| Crystal | Symmetry | Case | Functional | Remark | Result | lab value |
|---|---|---|---|---|---|---|
| TaMoAs2I2 | Cm | ultrathin sheet, number of layers: 1 | PBE+D3(BJ) | - | enthalpy of formation 0.02 eV per atom | - |
| cotunnite-type CaH2 | Pnma | (100) surface, 8.9 Å film | PBE | - | slab thickness between the outermost nuclei 7.960 Å; shortest interatomic contact 2.173 Å | - |
| Si2CGe | I-42d | (110) surface, film 7.0 angstroms in thickness | r2SCAN | - | average distance from each atom to its closest neighbor 1.978 Å; slab thickness between the outermost nuclei 6.118 Å; shortest interatomic contact 1.793 Å | - |
| corundum-type In2O3 | R-3c | (0001) surface, 7.3 Å film | PBEsol | - | electron affinity χ 5.17 eV | In2O3 (Ia-3): electron affinity = 4.3 eV |
| B27 titanium monosilicide | - | (001) surface, film 9.9 angstroms in thickness | r2SCAN | - | E_vac − E_F 4.12 eV | - |
| orthorhombic calcium titanium trioxide | Pnma | (100) surface, film 8.2 angstroms in thickness | PBEsol | - | surface energy 1.13 J/m2 | - |
| thallium indium sulfide-II | R-3m | (11-20) surface, film 7.7 angstroms in thickness | HSE06 | - | electron affinity χ 4.22 eV | - |
| copper indium oxide (CuInO2) | P3m1 | (11-20) surface, film 3.4 angstroms in thickness | PBEsol | - | electron affinity χ 4.28 eV | - |
| InSb3Te6 | Cm | - | PBE+D3(BJ) | doubtful | DOS near E_F (about ±0.2 eV) 0.099 states/eV per atom | - |
| MnFeRh2 | Fm-3m | - | PBEsol | - | Poisson's ratio (Voigt–Reuss–Hill average) 0.295; longitudinal sound velocity v_l (polycrystalline) 5.743 km/s; polycrystalline transverse sound velocity 3.096 km/s; Debye characteristic temperature from elastic data 434.5 K | - |
| BaSrCl4 | P4/mmm | (101) surface, film 4.1 angstroms in thickness | HSE06@PBE | - | calculated minimum direct energy gap 6.266 eV | - |
| MgZnS2 | P-4m2 | - | GW (G0W0@PBE) | - | calculated E_g 3.84 eV | - |
| In4GaSb5 | R3m | Te_Sb defect (site 1 of 5), with 6.67% tellurium | PBE | - | DOS near E_F (about ±0.4 eV) 0.126 states/eV per atom | - |
| SnSi3Ge4 | P3m1 | V_Si[0] defect (site 3 of 3), 32-atom host supercell, chemical potentials taken from the elemental phases | LDA | - | formation energy 2.42 eV | - |
| Ni2Pt6GeSi3 | Pm | - | LDA | - | enthalpy of formation -0.53 eV per atom | - |
| ZnCdO2 | P-4m2 | - | PBEsol | - | B_0 123 GPa | - |
| MgSnSSe | R3m | Ag_Mg defect, 1 of 7 replaced | PET-OMAD-S+D3(BJ) (machine-learned potential) | - | substitution energy E_sub 2.40 eV | - |
| TlAlF4 | I4/mcm | S substituting for F (1-fold site), 1 in 16 | PBE | doubtful | total spin moment per cell 0.999 μB | - |
| alpha-ZrSi | Pnma | (100) surface, 7.0 Å film | PBEsol | - | DOS near E_F (about ±0.2 eV) 0.540 states/eV per atom | - |
| InGa2As3 | Cmc21 | - | PBE | - | density ρ 5.171 g/cm3; average distance from each atom to its closest neighbor 2.516 Å; cell length a 4.150 Å; b 21.70 Å; lattice constant c 6.831 Å; mean bond length at the As site for 4-fold coordination 2.556 Å | - |
| Cu | Fm-3m | - | PBEsol | - | DOS near E_F (about ±0.4 eV) 0.328 states/eV per atom; Drude plasma energy ħω_p averaged over directions 9.081 eV; ρ_0λ averaged over transport directions 6.556 10⁻¹⁶ Ω m² | plasma energy = 8.9 eV |
| Al2NP | R3m | - | PBEsol | without LO-TO splitting | maximum zone-center phonon frequency (no LO-TO splitting) 638 cm⁻¹ | - |
| RuCo5 | C2/m | (100) surface, 6.1 Å film | PET-OMat-S (machine-learned potential) | - | surface energy 2.20 J/m2 | - |
| PbHfS3 | Pnma | - | HSE06 | - | calculated E_g 2.29 eV | - |
| Sn3GeS5Se3 | P1 | - | SevenNet-l3i5 (machine-learned potential) | - | B_0 33 GPa | - |
| CoNi3 | I4/mmm | (100) surface, 6.9 Å film | PBEsol | - | average distance from each atom to its closest neighbor 2.389 Å; slab thickness between the outermost nuclei 5.117 Å; shortest interatomic contact 2.367 Å | - |
| SnPbGe2Se4 | Pm | - | rVV10 | - | density ρ 6.009 g/cm3; average distance from each atom to its closest neighbor 2.669 Å; cell length a 4.531 Å; b 4.124 Å; lattice constant c 11.64 Å; interaxial angle β in the conventional cell 90.15 deg | - |
| TaWN2 | P3m1 | (11-20) surface, film 9.1 angstroms in thickness | PBEsol | - | surface energy 1.36 J/m2 | - |
| hexagonal Na3Bi | P63/mmc | - | r2SCAN | - | mean atomic volume 30.6 Å³/atom | - |
| ZrNiAl | P-62m | (10-10) surface, film 6.0 angstroms in thickness | PBE | - | E_vac − E_F 3.61 eV | - |
| Ge2SiN4 | Cc | Ge_i[0] defect, cell size N_atoms = 28 | PBEsol | - | calculated largest energy gap near the Fermi level 0.580 eV; calculated energy of the lowest unoccupied state relative to the highest occupied state 0.580 eV | - |
| PdNiGeSi | Pmn21 | Al_Ge defect, 1 of 8 replaced | PBE | - | DOS near E_F (about ±0.4 eV) 0.285 states/eV per atom | - |